crystal  space group  system  theory  remark  surface formation energy [J m⁻²]
ScBiO4 (11-1)  P2/c  -  GGA-PBEsol  -  1.0
ZnNbTi2 (110)  Fm-3m  -  r²SCAN  -  1.9
Fe8MnTa3 (01-15)  R3m  -  r²SCAN  -  2.9
Ni6HfSi4 (10-11)  R-3m  without spin polarization  GGA-PBEsol  -  2.0
ZnNi4Zr (210)  F-43m  without spin polarization  RPBE  -  1.9
TiZr2N3 (103)  Immm  -  r2SCAN+rVV10  -  1.8
InSm3S6 (110)  Pnnm  -  r²SCAN  -  0.8
orthorhombic dichromium boride (013)  -  -  r²SCAN  -  3.1
KCuZnTe2  I-4m2  (102) surface  r2SCAN+rVV10  -  0.3
Zn2Au4Ag5 (112)  C2/m  -  r²SCAN  -  0.9
Al2Ni (105)  I4/mmm  without spin polarization  r²SCAN  -  1.8
BeGeN2 (110)  Pna21  -  r²SCAN  may be polar  2.2
AgCu4Sc5 (111)  P4/mmm  -  r2SCAN+rVV10  -  1.6
BeSr2P2 (130)  Cmc21  -  r²SCAN  -  0.7
Ba3Ga4O9  P-1  (100) surface  r²SCAN  -  0.7
Co4Pt5  I4/mmm  (211) surface  r²SCAN  -  2.0